Computed values

ωB97X-D3(BJ) gives the transition state of the gas-phase reaction Ru(EtCp)(dmpd) + Si(NH2)4 → Ru(dmpd)(NH2) + Si(NH2)3(cyclo[C(CH2CH3)CHCHCHCH]) (singlet path, step 2 of 2; second reactant: a molecular model of an amino group; surface modeled: silicon nitride; dmpd: 2,4-dimethylpentadienyl) (remark: another of the model's groups binds in the highest saddle, which may lie too low) a ruthenium–carbon distance for the bond that the reaction cleaves of 2.24 Å, a ruthenium-carbon bond order from Mayer analysis for the bond that the reaction breaks of 1.08, a silicon–nitrogen distance for the bond that the reaction cleaves of 2.77 Å, a silicon-nitrogen bond order from Mayer analysis for the bond that the reaction breaks of 0.14, a r_Ru–N (bond formed during the reaction) of 2.07 Å and a Mayer bond index of the Ru-N bond that the reaction creates of 0.70. r²SCAN on r²SCAN+rVV10 geometries gives a C atom (in C16H40N4Ta, which has no bond to the surface; bonded to N and 3 C) of reacted Ta(NtBu)(NEt2)3 (turned into C16H40N4Ta (with H from the slab, with no bond to the surface)) on Ru(0001) with 1 ML of H in fcc sites (areal coverage of 0.63 per square nanometer) (remark: other products may be lower; the hole is probably overscreened in this small cell; a charge-transfer final state, so the main line may lie higher) a Q_Bader of C (final state, incl. core-hole charge) of -0.66 e and a number of electrons gained by the adsorbate on core-hole formation from Bader analysis, which overestimates the charge transfer of 0.51. DFT-r2SCAN gives the recoil ejection of Cl from the surface of initially bare Al(111), then modified (added Cl: 3.6 per nm²) (kick along the outward normal to the Cl atom, which has 1 Cl-Al bond to the surface and is outermost, 0.83 nm² cell at 0 K) an initial length of the Cl–Al bond to the surface of 2.12 Å, a Bader charge on the kicked Cl atom before the kick of -0.80 e and a mean Bader charge ⟨q_Al⟩ of its bonding partners before the recoil of 1.52 e. HSE06 on r²SCAN geometries gives a Zn atom (bonded to 4 O; 3.48 Å from the defect) at interstitial H (charge -1; as H on metal; nearest metals In at 1.8 Å, In at 1.9 Å, Zn at 2.6 Å, In at 3.2 Å and Zn at 3.5 Å) in amorphous In-Zn oxide (In:Zn = 2:1) (remark: such values missed their lab check; a learned potential made the glass; usually not the lowest form at this charge) a ⁶⁷Zn C_Q of -13.6 MHz. DFT-r2SCAN gives an In atom (neighbours O at 2.10, 2.15, 2.16, 2.19, 2.36 and 2.36 Å; nearest metal In at 3.12 Å; 4.72 Å from the defect) at an O vacancy with one H 3.2 Å away (charge 0; as H on metal; the missing O was bonded to 4 In; the metals nearest to the vacant site are In at 1.9 Å, In at 2.0 Å, In at 2.4 Å, In at 3.8 Å and In at 3.8 Å) in amorphous oxide of In and Ga in the atomic ratio 3:1 (remark: a learned potential made the glass; it may ionize in a larger cell; this form is never the stable one in HSE06) a site-projected s spin magnetisation (PAW sphere) of 0.005 electrons, a l = 1 projected spin population in the atom's PAW augmentation sphere of 0.002 electrons and a l = 2 spin population in the atom's PAW augmentation sphere of 0.001 electrons. transition-state theory on RPBE//r²SCAN+rVV10 predicts that the reaction O-Al(NMe2)2* + H2O → O-Al(NMe2)(OH)* + HNMe2 (co-reactant's ligand exchange; following O-H* + Al(NMe2)3 → O-Al(NMe2)2* + HNMe2; the grafted Al is bonded to one O and one OH of the surface) on hydroxylated α-Al2O3(0001) surface with 15.3 nm⁻² of bridging OH (1.37 nm² supercell) (remark: r2SCAN+rVV10 missed its lab check on barriers) has a log10 k (s⁻¹) from an intermediate, T = 100 °C of 5.1, a log10 k (s⁻¹) from an intermediate, T = 200 °C of 6.5, a log10 k (s⁻¹) from an intermediate, T = 300 °C of 7.5 and a log10 k (s⁻¹) from an intermediate, T = 400 °C of 8.2. r²SCAN+rVV10//rev-vdW-DF2 gives AlCl3 adsorbed on Al/Rh-terminated RhAl(110) precovered with 5.9 Cl per nm² (1.01 nm² cell) (remark: the same calculation in rev-vdW-DF2 missed its lab check on clean surfaces; an adsorbed state may be short-lived; it may split as it lands) a ΔE_ads relative to the clean surface (positive = weaker adsorption) of 1.00 eV. ωB97X-D3(BJ) gives the gas-phase insertion reaction of SiH2 with W(CH3)6 giving W(SiH2CH3)(CH3)5 a 298 K reaction entropy at 1 bar of -155.9 J/(mol K) and a vibrational zero-point term in Δ_rH of 17.8 kJ mol⁻¹. r²SCAN on r²SCAN+rVV10 geometries gives an N atom (in C2H7GaN; bonded to 2 H and Ga; accepting an H bond from O) of the adsorbed product of the step O-GaEt2* + NH3 → O-GaEt(NH2)* + C2H6 (earlier: GaEt3 binds at O-H and loses Et as C2H6) on silanol-terminated SiO2 (α-cristobalite, (101) face) with 4.9 single ≡Si–OH sites per nm² (areal coverage of 0.61 per square nanometer) (remark: the product may have lower forms) a N Bader charge (ground state) of -1.37 e, a Q_Bader of N (final state, incl. core-hole charge) of -1.26 e and a number of electrons gained by the adsorbate on core-hole formation from Bader analysis, which overestimates the charge transfer of 0.18. DD-PBE0 on HSE06 geometries gives the (F(O)–F(O)) defect complex in zircon-type hafnium(IV) silicate (charge +1, spin 1/2, about C2 symmetry, nucleus: Hf with 8 O at 2.11 to 2.31 Å, 5.52 Å from the atom with the most spin, mean of 2 alike) (remark: this charge is never the stable one; the isotropic part lacks core polarization) a ¹⁷⁷Hf isotropic hyperfine parameter a_iso of 2.24 MHz and an axial part (A∥ − A_iso)/2 of the ¹⁷⁷Hf hyperfine tensor of 0.12 MHz. r²SCAN on HSE06 geometries gives the (Ti(In)–O(i)) defect complex in cubic diindium trioxide (charge +2, spin 1/2, on the In site with 6 O at a mean 2.19 Å, about C1 symmetry, nucleus: Ti with 7 O at 1.91 to 2.13 Å, part of the defect, 2.13 Å from the atom with the most spin) a net spin within the atom's Voronoi cell of -0.020 electrons. r²SCAN + transition-state theory with a kT/h prefactor gives the •Ge≡Ge3 defect near the GeO2/Ge(110) interface (0.9 Å into the Ge from interface 1, total charge 0, reaction: Ge• + H2 → Ge-H + H) (remark: one path at one site in one model; the released atom ends up bonded, not free; may include a change elsewhere in the stack; not checked against measurements) a log10 of the forward rate constant (s⁻¹) from the ZPE-corrected barrier at 125 °C of 4.2, a log10 of the forward rate constant (s⁻¹) from the ZPE-corrected barrier at 400 °C of 8.0, a log10 of the backward rate constant in s⁻¹, including ZPE correction, at 125 °C of 6.1 and a log10 of the backward rate constant in s⁻¹, including ZPE correction, at 400 °C of 9.1. HSE06 on r²SCAN geometries gives La-doped InGaZnO4 (R3m, 11.1% of Zn sites substituted, 1.4×10²¹ cm⁻³) (layered Ga/Zn ordering, periodically repeated neutral impurities, r2SCAN lattice of the pure host crystal, spin-orbit coupling not included) (remark: this method missed its lab check) a Drude effective mass in the c direction of the dopant-free host with the same number of electrons in rigid bands of 0.534 m_e and a Drude effective mass transverse to the c axis of the dopant-free host with the same number of electrons in rigid bands of 0.424 m_e. transition-state theory on r²SCAN+rVV10 predicts that the etch step SOCl2(g) → Cl (on 1 Ga) + SOCl (on 1 P) (SOCl2 breaking its S-Cl bond) on bare GaP(110) (1.25 nm² cell) (remark: not checked against measurements) has a log10 of the kinetic constant in s⁻¹ for the adsorbed molecule passing over the barrier at 25 °C of 11.5, a log10 of the kinetic constant in s⁻¹ for the adsorbed molecule passing over the barrier at 250 °C of 11.9 and a log10 of the kinetic constant in s⁻¹ for the adsorbed molecule passing over the barrier at 600 °C of 12.2. ωB97M-V//ωB97X-D3(BJ) gives the protonolysis reaction TaI5 + (CH3)2NNH2 → Ta(CH3N(CH3)NH)I4 + HI in the gas phase (remark: this method missed its lab check on activation energies) an enthalpy change at 298 K from the separated reactants to the singlet activated complex of step 1 of 2 of -10.5 kJ mol⁻¹. r²SCAN+rVV10 gives ZnO in the NaCl (B1) structure containing 4.17% lithium and 4.17% scandium on the metal sites (relaxed lattice parameters and positions (zero stress), one Zn44Li2Sc2O48 SQS, no configurational averaging) (remark: this method missed its lab check) an E − E_wz of 103.0 meV per formula unit.